Relaxed structures from a DFT study of Na on Al's site at the threading edge (a-type) dislocation in AlN (P63mc)

They can include metastable forms and reference structures, such as a clean host or a free molecule. Learned potentials proposed many of the starting structures, and made any amorphous part.

The defect in the dipole's cell (Al339N340Na), relaxed in r2SCAN:
680
Lattice="26.4386 0 -0.0002 1.6211 26.9622 -0.0001 0 0 9.9566" pbc="T T T"
Al 23.734 13.514 0.01
Al 1.555 16.561 0.007
Al 19.477 16.567 0.005
Al 27.152 21.948 0.006
Al 20.293 21.974 0
Na 23.731 19.581 0.652
N 11.901 8.881 1.841
N 9.053 9.114 1.821
N 25.142 16.336 1.849
N 21.207 19.216 1.769
N 26.269 19.194 1.766
N 23.71 21.786 1.82
N 18.847 0.242 1.895
N 22.112 0.166 1.891
N 25.377 0.194 1.895
N 2.241 0.315 1.895
N 15.546 0.409 1.895
N 5.572 0.476 1.894
N 12.221 0.609 1.898
N 8.912 0.682 1.902
N 20.518 2.846 1.891
N 23.737 2.818 1.891
N 0.534 2.872 1.894
N 3.81 2.999 1.897
N 17.278 2.953 1.893
N 13.988 3.131 1.897
N 7.146 3.2 1.891
N 10.615 3.365 1.907
N 22.155 5.49 1.889
N 25.31 5.498 1.889
N 2.031 5.588 1.891
N 18.998 5.564 1.89
N 15.822 5.711 1.894
N 5.199 5.754 1.883
N 12.605 5.943 1.9
N 9.436 6.441 1.887
N 20.686 8.223 1.883
N 23.733 8.175 1.884
N 26.783 8.232 1.884
N 3.363 8.383 1.884
N 17.675 8.365 1.881
N 6.324 8.575 1.877
N 14.725 8.569 1.875
N 22.242 10.896 1.879
N 25.226 10.897 1.879
N 1.748 11.044 1.879
N 19.286 11.039 1.877
N 16.362 11.249 1.877
N 4.677 11.26 1.88
N 13.471 11.494 1.866
N 7.526 11.596 1.861
N 10.548 11.685 1.852
N 23.734 13.568 1.881
N 20.816 13.699 1.869
N 26.656 13.693 1.869
N 3.127 13.936 1.88
N 17.908 13.933 1.879
N 14.991 14.148 1.874
N 6.029 14.197 1.873
N 9.023 14.324 1.868
N 12.04 14.312 1.868
N 22.332 16.353 1.85
N 1.568 16.593 1.887
N 19.465 16.603 1.886
N 4.493 16.828 1.876
N 16.536 16.812 1.876
N 7.493 16.97 1.875
N 10.53 17.014 1.875
N 13.559 16.96 1.875
N 2.812 19.441 1.863
N 18.218 19.452 1.863
N 5.873 19.589 1.877
N 15.174 19.596 1.877
N 8.976 19.671 1.88
N 12.085 19.673 1.88
N 20.29 21.934 1.914
N 27.155 21.903 1.917
N 4.059 22.121 1.89
N 16.971 22.161 1.89
N 7.318 22.267 1.889
N 10.535 22.327 1.888
N 13.741 22.292 1.889
N 22.072 24.493 1.897
N 25.376 24.472 1.897
N 2.27 24.604 1.896
N 18.748 24.662 1.895
N 5.601 24.78 1.892
N 8.906 24.936 1.894
N 15.437 24.859 1.894
N 12.164 24.97 1.894
Al 1.411 18.398 2.447
Al 19.624 18.41 2.447
Al 23.721 23.585 2.449
Al 18.877 2.046 2.472
Al 22.121 1.969 2.471
Al 25.362 1.994 2.474
Al 2.193 2.107 2.476
Al 15.598 2.211 2.472
Al 5.495 2.25 2.482
Al 12.264 2.424 2.471
Al 8.912 2.512 2.475
Al 20.558 4.642 2.475
Al 23.733 4.614 2.476
Al 0.472 4.666 2.479
Al 3.645 4.787 2.484
Al 17.373 4.75 2.475
Al 14.148 4.929 2.473
Al 10.818 5.197 2.468
Al 22.195 7.283 2.48
Al 25.274 7.29 2.481
Al 1.902 7.382 2.484
Al 19.133 7.359 2.48
Al 4.925 7.542 2.491
Al 16.116 7.505 2.479
Al 13.169 7.711 2.476
Al 7.924 7.821 2.492
Al 10.398 8.053 2.453
Al 20.723 10.011 2.481
Al 23.734 9.96 2.483
Al 26.748 10.02 2.483
Al 3.281 10.179 2.481
Al 17.757 10.162 2.478
Al 6.223 10.399 2.473
Al 14.83 10.37 2.474
Al 11.948 10.641 2.469
Al 9.062 10.8 2.468
Al 22.239 12.669 2.486
Al 25.23 12.67 2.486
Al 1.742 12.832 2.479
Al 19.295 12.829 2.477
Al 16.381 13.05 2.475
Al 4.662 13.065 2.476
Al 13.468 13.274 2.473
Al 7.556 13.352 2.477
Al 10.532 13.431 2.475
Al 23.733 15.327 2.486
Al 20.823 15.473 2.48
Al 26.652 15.462 2.481
Al 3.108 15.735 2.482
Al 17.931 15.732 2.481
Al 15.004 15.938 2.474
Al 6.031 15.976 2.477
Al 9.022 16.095 2.475
Al 12.033 16.083 2.475
Al 4.387 18.616 2.469
Al 16.649 18.606 2.467
Al 13.608 18.745 2.47
Al 7.446 18.753 2.471
Al 10.531 18.796 2.471
Al 25.454 20.823 2.521
Al 21.958 20.877 2.505
Al 2.461 21.205 2.462
Al 18.554 21.223 2.461
Al 5.728 21.37 2.466
Al 15.318 21.381 2.466
Al 8.941 21.456 2.469
Al 12.127 21.46 2.469
Al 20.373 23.736 2.464
Al 27.072 23.699 2.465
Al 3.976 23.903 2.468
Al 17.048 23.952 2.467
Al 7.284 24.057 2.469
Al 10.54 24.12 2.47
Al 13.777 24.087 2.469
Al 22.089 26.308 2.468
Al 25.367 26.285 2.468
Al 2.233 26.4 2.471
Al 18.786 26.464 2.469
Al 5.557 26.566 2.473
Al 8.899 26.738 2.471
Al 15.468 26.661 2.469
Al 12.175 26.779 2.47
Al 6.677 4.85 2.576
Al 25.121 18.035 2.602
Al 22.366 18.06 2.601
N 23.755 19.252 2.809
N 10.447 8.021 4.315
N 11.949 10.623 4.344
N 9.069 10.779 4.323
N 10.529 13.415 4.349
N 1.475 18.388 4.347
N 19.561 18.399 4.346
N 22.121 1.986 4.381
N 25.363 2.015 4.381
N 2.197 2.137 4.383
N 18.878 2.065 4.381
N 15.597 2.235 4.383
N 5.508 2.294 4.387
N 8.907 2.545 4.397
N 12.261 2.451 4.391
N 23.734 4.624 4.377
N 0.471 4.678 4.378
N 20.561 4.651 4.377
N 3.654 4.806 4.38
N 17.379 4.759 4.378
N 14.16 4.938 4.381
N 6.806 4.963 4.356
N 10.832 5.202 4.389
N 19.139 7.35 4.37
N 22.197 7.28 4.372
N 25.274 7.288 4.373
N 1.899 7.374 4.373
N 4.911 7.524 4.368
N 16.133 7.486 4.366
N 7.893 7.733 4.365
N 13.204 7.683 4.358
N 23.735 9.947 4.369
N 20.717 9.994 4.368
N 26.756 10.003 4.369
N 17.746 10.137 4.366
N 3.293 10.155 4.368
N 14.825 10.346 4.364
N 6.231 10.368 4.369
N 22.229 12.64 4.367
N 25.241 12.641 4.367
N 1.772 12.792 4.365
N 19.266 12.787 4.363
N 4.68 13.041 4.369
N 16.364 13.026 4.366
N 7.571 13.332 4.354
N 13.456 13.256 4.359
N 23.734 15.27 4.357
N 20.771 15.39 4.354
N 26.703 15.382 4.355
N 3.125 15.714 4.369
N 17.915 15.71 4.367
N 14.991 15.921 4.365
N 6.046 15.96 4.364
N 9.027 16.086 4.361
N 12.026 16.072 4.361
N 22.196 17.882 4.423
N 25.285 17.865 4.425
N 4.415 18.609 4.367
N 16.622 18.597 4.367
N 13.599 18.741 4.369
N 7.455 18.752 4.369
N 10.53 18.796 4.369
N 21.852 20.946 4.449
N 2.482 21.22 4.39
N 18.537 21.235 4.389
N 5.733 21.388 4.381
N 15.314 21.393 4.38
N 8.942 21.471 4.378
N 12.127 21.472 4.377
N 23.721 23.583 4.385
N 20.361 23.781 4.381
N 27.084 23.753 4.382
N 3.982 23.939 4.382
N 17.041 23.981 4.383
N 7.288 24.086 4.383
N 10.541 24.142 4.381
N 13.774 24.109 4.382
N 22.089 26.326 4.382
N 25.367 26.305 4.382
N 2.238 26.437 4.382
N 18.78 26.496 4.383
N 5.563 26.603 4.383
N 15.462 26.69 4.385
N 8.902 26.77 4.387
N 12.172 26.804 4.386
N 25.593 20.923 4.461
Al 23.747 18.813 4.691
Al 7.145 3.259 4.949
Al 5.223 5.754 4.944
Al 12.629 5.95 4.943
Al 9.472 6.513 4.927
Al 9.07 9.064 4.938
Al 1.574 16.578 4.947
Al 19.459 16.585 4.946
Al 22.064 24.509 4.95
Al 22.112 0.185 4.958
Al 25.379 0.217 4.957
Al 2.245 0.347 4.96
Al 18.844 0.264 4.957
Al 15.542 0.438 4.958
Al 5.575 0.513 4.959
Al 12.219 0.634 4.958
Al 8.914 0.705 4.958
Al 23.737 2.833 4.96
Al 0.533 2.891 4.96
Al 20.518 2.86 4.96
Al 3.809 3.024 4.955
Al 17.28 2.97 4.958
Al 13.991 3.153 4.956
Al 10.62 3.387 4.954
Al 22.156 5.495 4.962
Al 25.308 5.504 4.963
Al 2.029 5.593 4.96
Al 19.003 5.567 4.96
Al 15.835 5.713 4.954
Al 20.685 8.213 4.967
Al 23.733 8.168 4.968
Al 26.785 8.223 4.968
Al 17.676 8.347 4.965
Al 3.366 8.369 4.968
Al 6.337 8.544 4.961
Al 14.733 8.546 4.962
Al 11.909 8.857 4.95
Al 22.236 10.873 4.973
Al 25.233 10.874 4.974
Al 1.767 11.015 4.971
Al 19.269 11.008 4.968
Al 4.692 11.236 4.965
Al 16.35 11.225 4.963
Al 13.46 11.473 4.96
Al 7.55 11.565 4.962
Al 10.543 11.66 4.957
Al 23.734 13.524 4.974
Al 20.782 13.641 4.975
Al 26.691 13.636 4.977
Al 3.146 13.912 4.964
Al 17.891 13.907 4.962
Al 14.975 14.127 4.963
Al 6.051 14.174 4.965
Al 9.029 14.309 4.962
Al 12.03 14.295 4.962
Al 22.281 16.194 5.014
Al 25.193 16.181 5.017
Al 4.509 16.814 4.966
Al 16.522 16.797 4.964
Al 13.55 16.949 4.965
Al 7.5 16.962 4.965
Al 10.53 17.008 4.964
Al 21.117 19.204 5.04
Al 26.359 19.187 5.048
Al 2.844 19.441 4.97
Al 18.186 19.449 4.968
Al 5.885 19.594 4.967
Al 15.161 19.596 4.966
Al 8.979 19.676 4.965
Al 12.081 19.676 4.965
Al 23.715 21.771 5.036
Al 20.254 21.987 4.965
Al 27.193 21.962 4.966
Al 4.067 22.152 4.966
Al 16.963 22.185 4.964
Al 7.321 22.288 4.963
Al 10.536 22.343 4.963
Al 13.738 22.309 4.962
Al 25.384 24.489 4.95
Al 2.277 24.642 4.96
Al 18.74 24.695 4.959
Al 5.604 24.813 4.962
Al 15.432 24.885 4.96
Al 8.91 24.961 4.961
Al 12.163 24.991 4.96
N 23.744 19.056 6.518
N 11.901 8.881 6.82
N 9.053 9.113 6.799
N 13.47 11.493 6.844
N 7.526 11.596 6.839
N 10.548 11.685 6.83
N 23.734 13.552 6.846
N 9.024 14.323 6.847
N 12.04 14.311 6.846
N 1.578 16.584 6.842
N 19.455 16.594 6.842
N 18.843 0.247 6.87
N 22.112 0.169 6.871
N 25.381 0.199 6.87
N 2.244 0.318 6.873
N 15.544 0.413 6.873
N 5.573 0.477 6.872
N 12.22 0.61 6.877
N 8.912 0.682 6.881
N 20.517 2.847 6.869
N 23.738 2.819 6.87
N 0.535 2.873 6.871
N 3.811 3 6.875
N 17.277 2.954 6.871
N 13.987 3.132 6.875
N 7.147 3.2 6.869
N 10.615 3.365 6.885
N 22.155 5.49 6.867
N 25.31 5.497 6.868
N 2.032 5.588 6.869
N 18.997 5.564 6.868
N 15.822 5.711 6.872
N 5.199 5.754 6.861
N 12.604 5.943 6.878
N 9.435 6.441 6.865
N 20.686 8.221 6.861
N 23.733 8.174 6.862
N 26.783 8.23 6.862
N 3.365 8.381 6.863
N 17.674 8.363 6.86
N 6.324 8.574 6.856
N 14.724 8.569 6.853
N 22.241 10.89 6.856
N 25.227 10.891 6.857
N 1.751 11.039 6.86
N 19.283 11.033 6.858
N 16.361 11.247 6.855
N 4.678 11.257 6.857
N 20.806 13.685 6.86
N 26.666 13.68 6.861
N 3.131 13.93 6.857
N 17.904 13.927 6.855
N 14.989 14.147 6.852
N 6.031 14.196 6.851
N 22.313 16.283 6.867
N 25.158 16.271 6.868
N 4.501 16.827 6.855
N 16.528 16.811 6.855
N 7.496 16.97 6.854
N 10.53 17.014 6.853
N 13.556 16.961 6.853
N 26.386 19.237 6.925
N 21.089 19.255 6.919
N 2.842 19.436 6.864
N 18.187 19.447 6.864
N 5.884 19.591 6.862
N 15.161 19.597 6.861
N 8.979 19.672 6.861
N 12.082 19.674 6.861
N 23.713 21.826 6.927
N 27.185 21.942 6.872
N 20.262 21.97 6.872
N 4.063 22.124 6.872
N 16.967 22.163 6.872
N 7.32 22.269 6.868
N 10.535 22.328 6.867
N 13.739 22.294 6.868
N 22.062 24.508 6.866
N 25.387 24.487 6.867
N 2.277 24.614 6.874
N 18.742 24.671 6.874
N 5.602 24.781 6.872
N 8.907 24.937 6.873
N 15.436 24.86 6.873
N 12.164 24.971 6.873
Al 22.451 18.09 7.302
Al 25.024 18.074 7.305
Al 18.875 2.05 7.45
Al 10.818 5.197 7.446
Al 10.399 8.053 7.431
Al 11.948 10.64 7.447
Al 9.062 10.8 7.446
Al 3.112 15.73 7.446
Al 17.926 15.727 7.445
Al 25.545 20.928 7.393
Al 21.892 20.958 7.398
Al 2.466 21.201 7.44
Al 18.551 21.22 7.439
Al 5.73 21.372 7.447
Al 15.316 21.382 7.447
Al 8.941 21.457 7.449
Al 12.127 21.46 7.449
Al 23.721 23.653 7.421
Al 27.082 23.724 7.446
Al 20.364 23.758 7.445
Al 3.977 23.906 7.449
Al 17.047 23.954 7.448
Al 7.284 24.058 7.449
Al 10.54 24.121 7.449
Al 13.777 24.088 7.449
Al 22.083 26.32 7.442
Al 25.373 26.297 7.443
Al 2.237 26.408 7.45
Al 18.782 26.471 7.448
Al 8.899 26.739 7.45
Al 15.468 26.662 7.448
Al 12.175 26.779 7.449
Al 22.121 1.972 7.45
Al 25.364 1.998 7.451
Al 2.194 2.109 7.455
Al 15.597 2.212 7.45
Al 5.496 2.251 7.46
Al 12.264 2.424 7.45
Al 8.912 2.512 7.454
Al 20.558 4.643 7.454
Al 23.733 4.614 7.455
Al 0.472 4.667 7.457
Al 3.646 4.788 7.463
Al 17.372 4.751 7.453
Al 14.148 4.929 7.451
Al 22.194 7.282 7.459
Al 25.274 7.289 7.46
Al 1.903 7.381 7.463
Al 19.132 7.358 7.459
Al 4.926 7.541 7.47
Al 16.115 7.504 7.458
Al 13.168 7.711 7.455
Al 7.924 7.82 7.47
Al 20.723 10.008 7.46
Al 23.734 9.957 7.461
Al 26.748 10.017 7.462
Al 3.284 10.177 7.461
Al 17.754 10.16 7.458
Al 6.224 10.398 7.451
Al 14.829 10.369 7.451
Al 22.239 12.662 7.462
Al 25.23 12.663 7.463
Al 1.748 12.826 7.461
Al 19.287 12.822 7.459
Al 16.378 13.048 7.452
Al 4.665 13.063 7.452
Al 13.467 13.273 7.451
Al 7.557 13.351 7.455
Al 10.532 13.43 7.453
Al 23.733 15.296 7.481
Al 20.803 15.464 7.465
Al 26.67 15.456 7.466
Al 14.999 15.936 7.452
Al 6.035 15.974 7.454
Al 9.023 16.095 7.454
Al 12.032 16.082 7.453
Al 1.455 18.36 7.46
Al 19.58 18.374 7.456
Al 4.404 18.612 7.454
Al 16.631 18.603 7.452
Al 13.602 18.744 7.452
Al 7.451 18.752 7.453
Al 10.531 18.795 7.452
Al 5.558 26.568 7.452
Al 6.678 4.85 7.555
N 22.873 18.008 9.219
N 24.593 18 9.221
N 6.805 4.963 9.335
N 19.139 7.352 9.348
N 4.91 7.527 9.347
N 16.135 7.49 9.345
N 7.892 7.733 9.343
N 13.204 7.683 9.337
N 10.447 8.022 9.293
N 23.735 9.95 9.348
N 20.717 9.997 9.347
N 26.755 10.007 9.348
N 17.752 10.146 9.346
N 3.287 10.165 9.348
N 14.826 10.348 9.342
N 6.229 10.37 9.348
N 11.95 10.624 9.323
N 9.069 10.78 9.302
N 22.231 12.642 9.344
N 25.238 12.644 9.345
N 1.751 12.821 9.347
N 19.285 12.815 9.346
N 4.674 13.044 9.347
N 16.37 13.029 9.344
N 7.568 13.333 9.333
N 13.459 13.257 9.337
N 10.529 13.416 9.328
N 23.732 15.235 9.344
N 20.834 15.47 9.346
N 26.637 15.466 9.347
N 3.098 15.718 9.344
N 17.941 15.713 9.342
N 15.003 15.923 9.344
N 6.033 15.962 9.343
N 9.023 16.088 9.34
N 12.03 16.074 9.34
N 1.288 18.338 9.343
N 19.743 18.348 9.342
N 10.531 18.796 9.349
N 21.921 20.991 9.347
N 25.521 20.974 9.346
N 23.721 23.709 9.34
N 22.121 1.993 9.358
N 25.367 2.022 9.359
N 2.197 2.137 9.361
N 18.874 2.071 9.359
N 15.597 2.235 9.362
N 5.508 2.293 9.365
N 12.261 2.45 9.369
N 8.906 2.544 9.375
N 23.734 4.627 9.356
N 0.472 4.681 9.357
N 20.561 4.654 9.356
N 3.654 4.807 9.358
N 17.378 4.761 9.356
N 14.16 4.939 9.359
N 10.833 5.202 9.368
N 22.196 7.282 9.35
N 25.275 7.29 9.351
N 1.899 7.377 9.351
N 4.345 18.603 9.352
N 16.69 18.591 9.352
N 13.62 18.74 9.35
N 7.434 18.751 9.351
N 2.441 21.206 9.364
N 18.576 21.221 9.363
N 5.72 21.382 9.359
N 15.327 21.387 9.358
N 8.939 21.468 9.356
N 12.13 21.469 9.356
N 20.37 23.78 9.367
N 27.075 23.751 9.368
N 3.975 23.93 9.362
N 17.049 23.972 9.362
N 7.285 24.082 9.362
N 10.541 24.139 9.36
N 13.777 24.105 9.361
N 22.08 26.349 9.36
N 25.376 26.328 9.36
N 2.239 26.436 9.362
N 18.78 26.495 9.362
N 5.562 26.6 9.362
N 15.464 26.687 9.364
N 8.902 26.768 9.366
N 12.173 26.802 9.365
Al 22.112 0.194 9.935
Al 25.384 0.227 9.938
Al 2.245 0.346 9.939
Al 18.839 0.274 9.937
Al 15.542 0.437 9.938
Al 5.574 0.51 9.937
Al 12.22 0.632 9.936
Al 8.914 0.703 9.936
Al 23.738 2.837 9.939
Al 0.535 2.894 9.939
Al 20.517 2.864 9.938
Al 3.81 3.024 9.934
Al 17.278 2.973 9.937
Al 13.991 3.153 9.934
Al 7.144 3.258 9.927
Al 10.62 3.387 9.932
Al 22.156 5.497 9.941
Al 25.309 5.506 9.941
Al 2.03 5.595 9.939
Al 19.003 5.569 9.938
Al 15.835 5.716 9.932
Al 5.222 5.755 9.922
Al 12.629 5.95 9.921
Al 9.473 6.513 9.906
Al 20.685 8.216 9.945
Al 23.734 8.171 9.947
Al 26.785 8.227 9.947
Al 3.364 8.375 9.946
Al 17.678 8.352 9.943
Al 6.337 8.546 9.94
Al 14.733 8.548 9.941
Al 11.909 8.858 9.929
Al 9.07 9.065 9.917
Al 1.758 11.031 9.948
Al 19.277 11.023 9.946
Al 4.691 11.238 9.944
Al 16.351 11.227 9.943
Al 13.46 11.473 9.939
Al 7.549 11.566 9.94
Al 10.543 11.66 9.936
Al 20.81 13.679 9.947
Al 26.661 13.677 9.949
Al 3.142 13.914 9.947
Al 17.894 13.909 9.945
Al 14.978 14.127 9.943
Al 6.047 14.174 9.945
Al 9.028 14.31 9.941
Al 12.031 14.295 9.941
Al 22.372 16.289 9.941
Al 25.097 16.281 9.942
Al 4.491 16.809 9.947
Al 16.54 16.791 9.945
Al 13.557 16.948 9.945
Al 7.493 16.961 9.945
Al 10.529 17.007 9.943
Al 21.334 19.224 9.856
Al 26.13 19.209 9.857
Al 2.739 19.423 9.942
Al 18.287 19.431 9.94
Al 5.849 19.587 9.944
Al 15.197 19.59 9.943
Al 8.971 19.673 9.943
Al 12.09 19.674 9.943
Al 23.718 21.926 9.857
Al 4.047 22.136 9.942
Al 16.982 22.171 9.94
Al 7.314 22.282 9.941
Al 10.536 22.339 9.941
Al 13.745 22.303 9.94
Al 22.057 24.546 9.939
Al 25.393 24.526 9.939
Al 2.273 24.638 9.942
Al 18.744 24.691 9.94
Al 5.6 24.807 9.94
Al 15.436 24.879 9.939
Al 8.909 24.957 9.939
Al 12.164 24.988 9.938
Al 22.236 10.876 9.951
Al 25.233 10.878 9.952
